r²SCAN+rVV10 predicts that a reconstruction of the F-bearing fluorinated (10$\bar{1}$0) face of hexagonal wurtzite ZnO, after HF adsorption (3.0 molecules nm⁻²) (simulation cell with a 1.34 nm² cross-section parallel to the surface) (remark: a rebuilt layer, which a real surface needn't reach; from a provisional projection) has a mean F-Zn ICOHP (added F bonded to 3 Zn, with at least one of those over 0.6 Å above it) of -1.11 eV and a mean F-Zn bond order ICOBI (added F bonded to 3 Zn, with at least one of those over 0.6 Å above it) of 0.11.